Simulation summary

Within DFT (r2SCAN), Hf2Rh4GaSb in P4/mmm is found to have a heat of formation of -0.85 eV atom⁻¹.

MoSi4W in Cccm, orthorhombic was studied in DFT (r2SCAN), where its heat of formation equals -0.35 eV atom⁻¹.

Ba2CoIO3 in Pmc21, orthorhombic was studied in r2SCAN+U+rVV10, where its heat of formation equals -2.17 eV atom⁻¹.

Cr3CsSe3 in P63/m, hexagonal was studied in DFT-PBE, where its heat of formation equals -0.69 eV atom⁻¹.

Within r2SCAN+U, F5FeMn in P4/n, tetragonal is found to have a heat of formation of -2.72 eV atom⁻¹.

BaCoTeO6 in P6322 was studied in r2SCAN+U, where its heat of formation equals -1.70 eV atom⁻¹.

Within DFT-PBE, PO2 in R3m is found to have a heat of formation of -1.78 eV atom⁻¹.

Hf2ZrO6 in P-62m was studied in DFT (r2SCAN), where its heat of formation equals -3.63 eV atom⁻¹.

Within DFT (r2SCAN), CsTiI3 in P63/mmc is found to have a heat of formation of -1.31 eV atom⁻¹.

BrNTh in P4/nmm, tetragonal was studied in vdW-DF-cx, where its heat of formation equals -2.06 eV atom⁻¹.

Within r2SCAN+rVV10, ZrS4 in Cmmm is found to have a heat of formation of -0.63 eV atom⁻¹.

AlBe2Mn2 in I4/mmm, tetragonal was studied in DFT (r2SCAN), where its heat of formation equals 0.15 eV atom⁻¹.

Within hybrid DFT (HSE06), Li3SbSe4 in P-43m is found to have a heat of formation of -0.83 eV atom⁻¹.

Mn2NiAl2 in I4/mmm was studied in DFT (r2SCAN), where its heat of formation equals -0.38 eV atom⁻¹.

Fe3Nb2Si in P63/mmc, hexagonal was studied in DFT (r2SCAN), where its heat of formation equals -0.35 eV atom⁻¹.

Within DFT (r2SCAN), Co2NiPd in I-4, tetragonal is found to have a heat of formation of 0.06 eV atom⁻¹.